Computed values

According to DFT-r2SCAN, Fe2HfSb (Fm-3m) has an ε″ (interband, 0.5 eV) of 30, an ε″ (interband, 0.75 eV) of 26, an ε″ (interband, 1 eV) of 22, an ε″ (interband, 1.25 eV) of 19, an ε″ (interband, 1.5 eV) of 17 and an ε″ (interband, 2 eV) of 14.

At the DFT-r2SCAN level, Pd9PtGa2 (P4/mmm) shows an ε″ (interband, 0.5 eV) of 130, an ε″ (interband, 0.75 eV) of 80, an ε″ (interband, 1 eV) of 65, an ε″ (interband, 1.25 eV) of 45, an ε″ (interband, 1.5 eV) of 32 and an ε″ (interband, 2 eV) of 18.